With r²SCAN, we obtain for an In atom (bonded to 5 O; to 6 O without the defect; 3.60 Å from the defect) at an O vacancy (charge +2; the missing O was bonded to 1 In and 2 Ga; nearest metals Ga at 2.1 Å, In at 2.4 Å, Ga at 2.6 Å, In at 3.3 Å and In at 3.3 Å) in amorphous In-Ga oxide (In:Ga = 2:1) (remark: such values missed their lab check, which had only other elements; a learned potential made the glass) a ¹¹⁵In NQCC (C_Q) of -357 MHz and an EFG asymmetry parameter η of 0.57.
Calculations on an In atom (bonded to 5 O; 3.51 Å from the defect) at interstitial H (charge +1; as a hydroxyl; nearest metals Zn at 2.4 Å, In at 2.6 Å, Ga at 2.6 Å, In at 2.8 Å and In at 3.1 Å) in amorphous In-Ga-Zn oxide (In:Ga:Zn = 5:1:3) with HSE06 on r2SCAN geometries (remark: such values missed their lab check, which had only other elements; a learned potential made the glass) yield a ¹¹⁵In NQCC (C_Q) of -176 MHz.
Calculations on an In atom (bonded to 6 O at 2.14 to 2.36 Å) in amorphous In-Zn mixed oxide with a molar In-to-Zn ratio of 1:3 (pristine structure from quench run 4) with LAK on r2SCAN geometries (remark: such values missed their lab check, which had only other elements; a learned potential made the glass) yield a ¹¹⁵In NQCC (C_Q) of -175 MHz.
Calculations on an In atom (bonded to 6 O at 2.04 to 2.29 Å) in amorphous In-Ga-Zn oxide (In:Ga:Zn = 4:2:3) (defect-free, quenched sample 4) with HSE06 on r2SCAN geometries (remark: such values missed their lab check, which had only other elements; a learned potential made the glass) yield a ¹¹⁵In NQCC (C_Q) of -298 MHz.
Calculations on an In atom (bonded to 5 O at 2.06 to 2.21 Å) in amorphous multicomponent oxide with In, Ga and Zn cations in a mole ratio of 3:1:1 (pristine structure from quench run 4) with HSE06 on r2SCAN geometries (remark: such values missed their lab check, which had only other elements; a learned potential made the glass) yield a ¹¹⁵In NQCC (C_Q) of 224 MHz.
With HSE06 on r2SCAN geometries, we obtain for an In atom (with a share of the trapped electrons; neighbours O at 2.13, 2.21, 2.25, 2.55 and 2.56 Å; nearest metal Ga at 2.62 Å; 2.05 Å from the defect) at an O vacancy holding one H (charge -1; as H on metal; the missing O was bonded to 1 In, 1 Ga and 2 Zn; nearest metals Zn at 1.8 Å, In at 2.0 Å, Ga at 2.2 Å, Zn at 2.3 Å and In at 3.4 Å) in amorphous InGaZnO4 generated with a cooling rate of 270 K/ps (remark: such values missed their lab check, which had only other elements; a learned potential made the glass; it may ionize in a larger cell; metals trap two of the electrons, and in HSE06 such forms are almost never as stable as charge +1; includes a lasting rearrangement of the glass) a ¹¹⁵In NQCC (C_Q) of -443 MHz and an EFG asymmetry parameter η of 0.16.
Calculations on an In atom (bonded to 5 O; to 6 O without the defect; 2.78 Å from the defect) at interstitial H (charge -1; as H on metal; nearest metals In at 1.8 Å, Zn at 2.0 Å, In at 2.8 Å, In at 2.9 Å and Ga at 2.9 Å) in amorphous multicomponent oxide with In, Ga and Zn cations in a mole ratio of 2:1:1 with r²SCAN (remark: such values missed their lab check, which had only other elements; a learned potential made the glass; usually not the lowest form at this charge) yield a ¹¹⁵In NQCC (C_Q) of 181 MHz and an EFG asymmetry parameter η of 0.43.
Calculations on an In atom (bonded to 5 O at 2.04 to 2.33 Å) in amorphous multicomponent oxide with In, Ga and Zn cations in a mole ratio of 4:1:1 (pristine structure from quench run 4) with LAK on r2SCAN geometries (remark: such values missed their lab check, which had only other elements; a learned potential made the glass) yield a ¹¹⁵In NQCC (C_Q) of -309 MHz.